Computed values

r²SCAN+rVV10 run on clean (10-10)-oriented AlN surface, surface Al atom (bonded to 3 N, and to Cl of the adsorbate; 0.1 Å below the adsorbate-free surface's top heavy atom; one of 2 alike) beside intact adsorbed SiH2Cl2, adsorption density 1.08 nm⁻² (remark: at best metastable, as a reacted form is lower) finished: shortest Al–N bond length = 1.77 Å, max. Al-N bond distance = 1.85 Å, Al–Cl bond length to the adsorbate = 2.60 Å